Simulation summary

compound & space group & theory & result \\
\hline
Ba$_{3}$SnS$_{4}$ & Pmm2 & r2SCAN+rVV10 and r2SCAN & electron Frohlich coupling 3.28; electron polaron binding 87 meV \\
barium zinc divanadate & P2$_{1}$/c & r2SCAN & electron Frohlich coupling 9.89 \\
Ca$_{5}$Ta$_{4}$O$_{15}$ & P$\bar{3}$c1 & r2SCAN & electron Frohlich coupling 3.43; electron polaron binding 256 meV; electron polaron mass 3.9 m_e \\
Ba$_{2}$Zn$_{2}$(PO$_{4}$)$_{2}$(TeO$_{3}$) & P2$_{1}$/c & r2SCAN & electron Frohlich coupling 11.6 \\
BT4 & Pmmn & r2SCAN & electron Frohlich coupling 3.94; electron polaron binding 309 meV; electron polaron mass 7.6 m_e \\
CsZP & R$\bar{3}$c & r2SCAN & electron Frohlich coupling 5.54 \\
Mg$_{3}$Si$_{4}$O$_{10}$(O$_{2}$) & Cc & r2SCAN+rVV10 and r2SCAN & electron Frohlich coupling 8.06 \\
Bi$_{3}$NF$_{6}$ & Pbcm & r2SCAN & electron Frohlich coupling 3.74; electron polaron binding 174 meV; electron polaron mass 2.2 m_e \\
lithium hydrogen selenite & P2$_{1}$2$_{1}$2$_{1}$ & r2SCAN & electron Frohlich coupling 5.93; hole Frohlich coupling 6.68 \\
BaLa$_{2}$F$_{8}$ & C2/m & r2SCAN & electron Frohlich coupling 41.7 \\
Nd$_{2}$(C$_{3}$H$_{2}$O$_{6}$)$_{3}$·6H$_{2}$O & R32 & r2SCAN+rVV10 and r2SCAN & electron Frohlich coupling 23.7 \\
Ca$_{3}$Ta$_{2}$O$_{8}$ & C2/c & r2SCAN & electron Frohlich coupling 6.09 \\